{"compound": "amorphous InGaZnO4 of low density (5.53 g/cm³)", "system": "O atom (bonded to 4 In; 3.79 Å from the defect) at interstitial H (charge +1; as a hydroxyl; nearest metals In at 2.6 Å, Zn at 2.7 Å, In at 2.8 Å, Ga at 3.0 Å and In at 3.1 Å)", "method": "HSE06 on r2SCAN geometries", "remark": "such values missed their lab check; a learned potential made the glass", "quadrupole coupling C_Q of ¹⁷O [MHz]": 1.73}